compound	symmetry	case	theory	remark	result
Si(100)-(2×1), with one H on each dimer atom	-	-	r2SCAN ΔSCF on r2SCAN+rVV10 geometries	-	binding energy E_b of the 2p3/2 level of interior silicon approximately 4 Å deep (with respect to the vacuum level, aligned to one measured peak) 103.85 eV
gas-phase reaction WEt6 + H2O → WEt5(OH) + C2H6	-	-	ωB97M(2)//PBE0-D3(BJ)	not checked against measurements	ΔH(298 K) of reaction -142.5 kJ/mol
gas-phase ligand-exchange TS for In(CH₃)₃ + SiH(CH₃)₃ → InH(CH₃)₂ + Si(CH₃)₄	-	singlet-state reaction	ωB97X-D3(BJ)	-	length of the developing silicon–carbon bond 2.38 Å; Mayer bond order of the developing silicon–carbon bond 0.49
InGaZnO₄ quenched into the amorphous state at 3 K ps⁻¹	-	O atom (bonded to 2 Ga and 1 Zn; 2.18 Å from the defect) at interstitial H (charge +1; as a hydroxyl; nearest metals Zn at 2.4 Å, In at 2.7 Å, Zn at 2.9 Å, Ga at 3.0 Å and Zn at 3.0 Å)	LAK on r2SCAN geometries	such values missed their lab check; a learned potential made the glass; includes a lasting rearrangement of the glass	¹⁷O NMR quadrupolar coupling parameter C_Q -4.41 MHz
freestanding ZrO₂ membrane with (010) faces and 2 cation layers, derived from the polar oIII polymorph (Pca2_1)	-	polar c axis, 2 O replaced with F (2 F per O) on each face of a 27 Å² surface cell	r2SCAN on r2SCAN+rVV10 geometries	not checked against measurements; the film left that phase as it relaxed, and what it became depends on the search; rough, as the bare film leaves this phase	reaction energy ΔE_r of the pristine film with HF, releasing H₂O, per O replaced by 2 F (negative if favourable) -2.411 eV
(Be, Ti)-codoped w-AlN with Be on 16.7% and Ti on 16.7% of cation sites	-	σ = 0, single SQS configuration, Al₃₂Be₈Ti₈N₄₈	DFT (r2SCAN)	not checked against measurements	unit-cell edge length a 3.114 Å; c lattice parameter 4.884 Å
beta-Mo₈O₂₃	-	-	rev-vdW-DF2	-	shortest Mo-Mo interatomic distance 3.219 Å; shortest molybdenum-oxygen distance 1.728 Å; shortest O-O interatomic distance 2.442 Å
polar orthorhombic HfO₂ with Ce substituting for 6.25% of the cations	-	(111)-oriented film at -1% epitaxial strain, biaxial, one Hf₃₀Ce₂O₆₄ special quasirandom structure, uniform switching in which polar layers become spacers and vice versa	HSE06 on r2SCAN+rVV10 geometries	not checked against measurements; may be too low, as this method's own top may lie elsewhere; another path to the same state is lower	ferroelectric switching barrier 53.6 meV per formula unit
unsupported (010) nanosheet comprising 6 cationic layers of m-HfO₂ (P21/c)	-	under -1.5% biaxial strain, clean surfaces	r2SCAN+rVV10	not checked against measurements; the k-mesh can miss a band edge	electron affinity from the bulk CBM, averaged over both surfaces 3.73 eV
β-Si3N4	P63/m	C on Si's site next to interstitial H, charge -1	DFT (r2SCAN)	-	⟨q_Bader⟩ over 2 N atoms at 5.2 Å from the defect centre -2.32 e; Bader charge on a single N atom at 5.5 Å from the defect centre -2.32 e
single Se interstitial in the interior of a freestanding, 2% biaxially tensile-strained 2H-WSe₂ monolayer	-	-	rev-vdW-DF2	the same atoms are lower as another defect; not checked against measurements	binding energy of the free neutral atom to the sheet (positive if bound) -1.94 eV
amorphous In-Ga-Zn oxide (In:Ga:Zn = 5:1:3)	-	Zn atom (neighbours O at 1.91, 1.98, 1.98 and 1.99 Å; nearest metal In at 2.86 Å), defect-free, quenched sample 1	LAK ΔSCF on r2SCAN geometries	not checked against measurements; a learned potential made the glass	Zn 2p XPS binding energy shift vs. the mean over Zn atoms in the defect-free film -0.39 eV